Computed values

[derived from HSE06, and from the study of a defect (r2SCAN, against HSE06's band edges)] Y2O2(O2) [C2/m], interstitial H: E_form(H⁺) at the H donor level = 0.87 eV